hexagonal La2O3 (P-3m1, no. 164), Y_{La}, charge +1, spin 1/2, about C1 symmetry, nucleus: La with 7 O at 2.32 to 2.80 Å, 2.8 Å from the atom with the most spin
functional: HSE06
remark: the isotropic part lacks core polarization
lanthanum-139 principal hyperfine constant closest to zero: -16.3 MHz
principal ¹³⁹La hyperfine coupling of second-largest magnitude: -18.5 MHz
largest-magnitude principal value of the ¹³⁹La hyperfine tensor: -19.3 MHz

corundum (Al2O3), (F_{O}–La_{Al}) defect complex, charge 0, spin 1/2, about C1 symmetry, nucleus: La with 9 O at 2.15 to 3.05 Å and 1 F at 2.22 Å, part of the defect, 3.09 Å from the atom with the most spin
functional: HSE06
remark: this charge is never the stable one; the isotropic part lacks core polarization
lanthanum-139 principal hyperfine constant closest to zero: 319 MHz
principal ¹³⁹La hyperfine coupling of second-largest magnitude: 329 MHz
largest-magnitude principal value of the ¹³⁹La hyperfine tensor: 438 MHz

ferroelectric orthorhombic HfO2, (La_{Hf}–Ta_{Hf}) defect complex, charge +1, spin 1/2, about C1 symmetry, nucleus: La with 8 O at 2.29 to 2.91 Å, part of the defect, 2.31 Å from the atom with the most spin
functional: HSE06
remark: a lower, rearranged state exists; the electron may be partly the host's own; the isotropic part lacks core polarization
lanthanum-139 principal hyperfine constant closest to zero: 81.7 MHz
principal ¹³⁹La hyperfine coupling of second-largest magnitude: 82.6 MHz
largest-magnitude principal value of the ¹³⁹La hyperfine tensor: 223 MHz